Calculated properties

Ga₄N₃As (space group Cm, #8), Pb(Ga) center (next to 3 N), 1 in every 16 substituted by r²SCAN => lattice parameter a 12.62 Å, unit-cell parameter b 3.443 Å, unit-cell edge length c 5.898 Å, mean dopant-site bond length (CN = 3) 2.272 Å, relative change in volume per atom 3.282 %
Sr₂PdCu₄Sb₃ (space group C222, #21), Bi(Sb) center (4-fold site), 1 in every 9 substituted by r²SCAN => lattice parameter a 6.250 Å, unit-cell parameter b 6.276 Å, unit-cell edge length c 10.79 Å, mean dopant-site bond length (CN = 4) 2.678 Å, relative change in volume per atom 0.755 %
ordered Cd₀.₅Hg₀.₅S (space group Pna2₁, #33), Cu(Hg) center, 1 in every 8 substituted by r²SCAN => lattice parameter a 7.148 Å, unit-cell parameter b 8.272 Å, unit-cell edge length c 6.780 Å, mean dopant-site bond length (CN = 4) 2.308 Å, relative change in volume per atom -2.569 %
Mn₃Fe₈Si₅ (space group Pm3̄m, #221) by GGA-PBEsol => lattice parameter a 5.506 Å, density ρ 7.482 g/cc, mean distance to the closest neighbouring atom 2.367 Å, average distance from Fe to its 14 nearest neighbors 2.542 Å
V4CrCo (space group P4/mmm) by r²SCAN => lattice parameter a 2.903 Å, unit-cell edge length c 8.748 Å
NbFeSe₂ (space group P2₁/c, #14) by rVV10 => lattice parameter a 7.633 Å, unit-cell parameter b 6.141 Å, unit-cell edge length c 7.910 Å
L12 VPt₃, Cr(V) center, 1 in every 8 substituted by r²SCAN => lattice parameter a 3.898 Å, mean dopant-site bond length (CN = 12) 2.772 Å, relative change in volume per atom -0.080 %
GeSb₄Se₇ (space group P3̄m1, #164) by r2SCAN+rVV10 => lattice parameter a 4.016 Å, unit-cell edge length c 22.55 Å